Simulation summary

formula & space group & theory & highest polar LO phonon frequency [cm⁻¹] \\
\hline
tetragonal Li6FeCl8 & I4/mmm & r2SCAN+U and HSE06 & 374 \\
K2Zn3O4 & C2/c & DFT (r2SCAN) & 611 \\
trigonal BaAg2F6 & P-31m & PBEsol+U & 464 \\
rhombohedral CaZr(SO4)3 & R3c & DFT (r2SCAN) & 1325 \\
orthorhombic Au2O(SeO3)2 & Pba2 & r2SCAN and r2SCAN+rVV10 & 811 \\
SrPO3F & P21/c & DFT (r2SCAN) & 1257 \\
CaY2Te4 & P2/m & r2SCAN and r2SCAN+rVV10 & 220 \\
LiSrBO3 & P21/c & DFT (r2SCAN) & 1366 \\
trigonal SrZrTeO6 & P312 & DFT (r2SCAN) & 719 \\
orthorhombic BiSbSe3 & Pnma & r2SCAN and r2SCAN+rVV10 & 207 \\
monoclinic Sc2(TeO3)3 & P21/c & DFT (r2SCAN) & 836 \\
monoclinic AgBO2 & C2/m & DFT (r2SCAN) & 1154 \\
PbSb2O6-type SrSb2O6 & P-31m & DFT (r2SCAN) & 693 \\
Mg6VO8 & Fm-3m & r2SCAN+U and HSE06 & 737 \\
triclinic Li2C6H4O8S2·2H2O & P-1 & r2SCAN and r2SCAN+rVV10 & 3567 \\
monoclinic Ca2CoTeO6 & P21/c & r2SCAN+U and HSE06 & 738 \\
SrAl2O(BO3)2 & R32 & DFT (r2SCAN) & 1408 \\
rhombohedral Cs3Er2Br9 & R-3c & r2SCAN and r2SCAN+rVV10 & 210 \\
monoclinic Na4MgGe2Se6 & C2 & DFT (r2SCAN) & 323 \\
BaP3 & C2/m & r2SCAN and r2SCAN+rVV10 & 434 \\
HfTi2S6 & P-31m & r2SCAN and r2SCAN+rVV10 & 377 \\
monoclinic Ba2Zn2(PO4)2(TeO3) & P21/c & DFT (r2SCAN) & 1115 \\
tetragonal BaTe3 & P-421m & r2SCAN and r2SCAN+rVV10 & 167 \\
MgHgS2 & P-4m2 & DFT (r2SCAN) & 382 \\